DFT results

gas-phase reaction BiH2 → BiH + H by a collision-limit estimate on CCSD(T)//PBE0-D3(BJ) (remark: not checked against measurements; spin-orbit coupling is treated only roughly) => log10 of an upper bound on the high-pressure rate constant in s⁻¹ (200 °C) -7.3, log10 of an upper bound on the high-pressure rate constant in s⁻¹ (300 °C) -3.4, log10 of an upper bound on the high-pressure rate constant in s⁻¹ (400 °C) -0.6
a-SiO2 with an OH site density of 4.1 sites/nm², reaction WF6 → WF5* + F* at a full inhibitor layer of (dimethylamino)trimethylsilane (bound by SiMe3(NMe2) + H* → SiC3H9* + C2H7N; 2.8 per nm²), less one molecule per cell,, 10 Pa gas pressure, 1.45 nm² cell by transition-state theory on ωB97M-V//r²SCAN+rVV10 (remark: not checked against measurements; an unconfirmed saddle; one patch of a glass that a learned potential made; the product can fall back, so it assumes a further step that takes 1 s; the slab has a lower form; with estimated vibrations) => log10 of the net rate per site in s⁻¹, ignoring competing reactions (250 °C) -7.8, log10 of the net rate per site in s⁻¹, ignoring competing reactions (400 °C) -9.2, log10 of the net rate per site in s⁻¹, ignoring competing reactions (550 °C) -10.1
gaseous PbCl4⁺, doublet, cation of: lead tetrachloride by ωB97X-D3(BJ) => Hirshfeld charge on the Pb atom 0.73 e, least positive Hirshfeld charge on one Cl atom 0.03 e, most positive Hirshfeld charge on one Cl atom 0.11 e, Hirshfeld spin population on the Pb atom 0.01, lowest Hirshfeld spin population on one Cl atom -0.01, highest Hirshfeld spin population on one Cl atom 0.50
low-density amorphous structure of InGaZnO4 at 5.24 grams per cubic centimetre, O atom (bonded to 2 Ga and 1 Zn at 1.82 to 2.14 Å), quenched sample no. 3, free of defects by r²SCAN with semicore states (remark: such values missed their lab check; a learned potential made the glass) => quadrupole coupling C_Q of ¹⁷O -5.73 MHz
thiophene adsorbed on β-Si3N4(0001) with 6.0 NH2 and 6.0 NH per nm², coverage 0.67 per nm², intact by r²SCAN+rVV10 => shortest nonbonded distance from adsorbate S to surface H 2.93 Å
the reaction Co(CO)3(NO)(g) + 2/3 Si3H8(g) → CoSi2(s) + 3 CO(g) + 1/6 H2(g) + NH3(g) + H2O(g) by r²SCAN+rVV10//rev-vdW-DF2 (remark: this method missed its lab check, putting depositions too far uphill) => electronic reaction energy -2.59 eV, reaction free energy with each gas at 1 bar (200 °C) -4.41 eV, reaction free energy with each gas at 1 bar (300 °C) -4.83 eV, reaction free energy with each gas at 1 bar (400 °C) -5.24 eV
interstitial C near the interface of SiO2 on the polar faces of 4H-SiC, 4.2 Å into the 4H-SiC from interface 1, the Si face, (0001), of 4H-SiC against SiO2, bonded to 1 C + 2 Si at charge +2, bonded to 1 C + 3 Si at charge -2, Fermi level at the VBM of 4H-SiC, against graphite by DFT (r2SCAN) (remark: one site in one model; not checked against measurements) => formation energy (charge +2) 4.34 eV
gas-phase dissociation CF3OCF=CF2⁻ → CF3OCFCF⁻ + F, parent molecule: perfluoro(methyl vinyl ether) by ωB97M-V//ωB97X-D3(BJ) (remark: not checked against measurements) => dissociation energy at 0 K 3.10 eV
MoI dissociation step (MoI(a) → Mo(a) + I(a)) on Mo(110) with an existing oxygen adlayer of 8.0 atoms/nm², lateral cell area: 1.12 nm² by RPBE//rev-vdW-DF2 (remark: the layer rearranges into a higher form than its reference, and a lower one may exist; the barrier may be too high, as the path starts above the reactants' lowest state) => activation barrier from the adsorbed reactant 1.02 eV, reverse activation barrier from the separately adsorbed products 0.48 eV
tetragonal ZrO2:La,Nb (P42/nmc, 6.25% La and 6.25% Nb relative to all cations), film constrained in plane to the (001) net of the polar phase, biaxially strained by -2%, own lowest-energy orientation, alloy modeled by one Zr28La2Nb2O64 SQS by DFT (PBEsol) (remark: the same calculation in r2SCAN+rVV10 missed its lab check) => mean static permittivity (at fixed strain) 42.0, static permittivity normal to the film (at fixed strain, with its fourfold axis along the film's normal) 24.8, lowest principal static permittivity (at fixed strain) 24.7, middle principal static permittivity (at fixed strain) 45.5, highest principal static permittivity (at fixed strain) 55.9
gaseous Sn(vinyl)⁺, singlet, cation of: vinyltin by ωB97X-D3(BJ) => zero-point energy 1.112 eV, lowest harmonic wavenumber 137 cm-1, highest harmonic wavenumber 3228 cm-1
carbon-doped oxide (SiCOH) with two CH3 for every three Si (amorphous Si27C18O45H54 model), reaction Si-CH3 + NH3 → Si-NH2 + CH4 of one molecule with one Si-CH3 bond, a single 1.83 Å bond, picked for its low product energy, between the attacked Si (bound to 3 O, 1 C) and the leaving C (bound to 3 H, 1 Si, angles to the bond 110°, 111°, 113°) by r²SCAN on r²SCAN+rVV10 geometries (remark: not checked against measurements; the glass is a bond-switching model) => energy of the molecule beside the bond before it reacts (relative to the free gas and the empty glass) -0.05 eV